[r2SCAN meta-GGA] La12MgSi5 in Immm: average QTAIM charge of La = 0.79 e, average QTAIM charge of Mg = -1.21 e, average QTAIM charge of Si = -1.66 e
[r2SCAN meta-GGA] Hf2ZrAg in #123: average QTAIM charge of Hf = 0.31 e, average QTAIM charge of Zr = 0.56 e, average QTAIM charge of Ag = -1.19 e
[r2SCAN meta-GGA] Mg3PtSn in #12: average QTAIM charge of Mg = 1.51 e, average QTAIM charge of Pt = -2.90 e, average QTAIM charge of Sn = -1.64 e
[r2SCAN meta-GGA] Co3Ir5 in Cmmm: average QTAIM charge of Co = 0.53 e, average QTAIM charge of Ir = -0.32 e
[r2SCAN meta-GGA] Au10Zn6Ga in #162: average QTAIM charge of Au = -0.44 e, average QTAIM charge of Zn = 0.63 e, average QTAIM charge of Ga = 0.59 e
[r2SCAN+rVV10] Cs2Rb3H5 in #12: average QTAIM charge of Cs = 0.76 e, average QTAIM charge of Rb = 0.77 e, average QTAIM charge of H = -0.76 e
[r2SCAN meta-GGA] AuSb(PO4)2 in #12: average QTAIM charge of Au = 0.61 e, average QTAIM charge of Sb = 3.29 e, average QTAIM charge of P = 3.90 e, average QTAIM charge of O = -1.46 e
[r2SCAN+U+rVV10] C14H26MnO20S2 in P-1: average QTAIM charge of Mn = 1.63 e, average QTAIM charge of H = 0.52 e, average QTAIM charge of C = 0.30 e, average QTAIM charge of O = -1.30 e, average QTAIM charge of S = 3.37 e
[r2SCAN meta-GGA] KNa2SbF6 in #146: average QTAIM charge of K = 0.90 e, average QTAIM charge of Na = 0.90 e, average QTAIM charge of Sb = 2.21 e, average QTAIM charge of F = -0.82 e
[r2SCAN+rVV10] BaCaSb4 in #6: average QTAIM charge of Ba = 1.25 e, average QTAIM charge of Ca = 1.41 e, average QTAIM charge of Sb = -0.66 e
[r2SCAN meta-GGA] Ca2Pd3Ga4 in #69: average QTAIM charge of Ca = 1.38 e, average QTAIM charge of Pd = -0.74 e, average QTAIM charge of Ga = -0.14 e
[r2SCAN+rVV10] Sr4Ni in Cmce: average QTAIM charge of Sr = 0.65 e, average QTAIM charge of Ni = -2.58 e
[r2SCAN meta-GGA] SrCaGa in #12: average QTAIM charge of Sr = 1.09 e, average QTAIM charge of Ca = 1.09 e, average QTAIM charge of Ga = -2.18 e
[r2SCAN+U] CuMgNiF6 in #102: average QTAIM charge of Cu = 1.48 e, average QTAIM charge of Mg = 1.80 e, average QTAIM charge of Ni = 1.51 e, average QTAIM charge of F = -0.80 e
[r2SCAN meta-GGA] Pd6In5Sn in #65: average QTAIM charge of Pd = -0.59 e, average QTAIM charge of In = 0.61 e, average QTAIM charge of Sn = 0.51 e
[r2SCAN+rVV10] C18H15N3O4 in #2: average QTAIM charge of C = 0.29 e, average QTAIM charge of H = 0.08 e, average QTAIM charge of O = -1.20 e, average QTAIM charge of N = -0.54 e
[r2SCAN meta-GGA] KSc(SeO3)2 in P63mc: average QTAIM charge of K = 0.89 e, average QTAIM charge of Sc = 2.17 e, average QTAIM charge of Se = 2.11 e, average QTAIM charge of O = -1.21 e
[r2SCAN meta-GGA] Ba2UBe2P4 in #12: average QTAIM charge of Ba = 1.32 e, average QTAIM charge of U = 1.78 e, average QTAIM charge of Be = 1.58 e, average QTAIM charge of P = -1.89 e
[r2SCAN meta-GGA] Hf6SiBi2 in #189: average QTAIM charge of Hf = 0.93 e, average QTAIM charge of Si = -2.22 e, average QTAIM charge of Bi = -1.68 e
[r2SCAN meta-GGA] KNb4O5F in #123: average QTAIM charge of K = 0.88 e, average QTAIM charge of Nb = 1.59 e, average QTAIM charge of O = -1.29 e, average QTAIM charge of F = -0.81 e
[r2SCAN meta-GGA] Ca5PdIn4 in #123: average QTAIM charge of Ca = 1.31 e, average QTAIM charge of Pd = -1.53 e, average QTAIM charge of In = -1.26 e
[r2SCAN+rVV10] potassium triselenide in #36: average QTAIM charge of K = 0.80 e, average QTAIM charge of Se = -0.54 e
[r2SCAN meta-GGA] La2FeGe2 in #12: average QTAIM charge of La = 1.29 e, average QTAIM charge of Fe = 0.01 e, average QTAIM charge of Ge = -1.30 e
[r2SCAN meta-GGA] CeAu3Al7 in #167: average QTAIM charge of Ce = 1.47 e, average QTAIM charge of Au = -3.49 e, average QTAIM charge of Al = 1.28 e
[r2SCAN+U] Sr3HfV2O9 in #5: average QTAIM charge of Sr = 1.63 e, average QTAIM charge of Hf = 2.64 e, average QTAIM charge of V = 2.22 e, average QTAIM charge of O = -1.33 e
[r2SCAN meta-GGA] MgTi3N in #221: average QTAIM charge of Mg = 1.44 e, average QTAIM charge of Ti = 0.30 e, average QTAIM charge of N = -2.35 e
[r2SCAN meta-GGA] ScAlGe in #62: average QTAIM charge of Sc = 1.41 e, average QTAIM charge of Al = 1.05 e, average QTAIM charge of Ge = -2.45 e
[r2SCAN meta-GGA] Al2(SeO4)3 in R-3: average QTAIM charge of Al = 2.63 e, average QTAIM charge of Se = 3.12 e, average QTAIM charge of O = -1.22 e
[r2SCAN meta-GGA] quaternary Heusler VFeCoAl in #216: average QTAIM charge of V = 0.97 e, average QTAIM charge of Fe = -1.34 e, average QTAIM charge of Co = -1.43 e, average QTAIM charge of Al = 1.80 e
[r2SCAN meta-GGA] VFe6Co in #123: average QTAIM charge of V = 0.87 e, average QTAIM charge of Fe = -0.11 e, average QTAIM charge of Co = -0.23 e
[r2SCAN meta-GGA] Y2RhPd in #123: average QTAIM charge of Y = 1.63 e, average QTAIM charge of Rh = -1.72 e, average QTAIM charge of Pd = -1.54 e
[r2SCAN meta-GGA] Sr5Al5Sb in #187: average QTAIM charge of Sr = 1.25 e, average QTAIM charge of Al = -0.83 e, average QTAIM charge of Sb = -2.11 e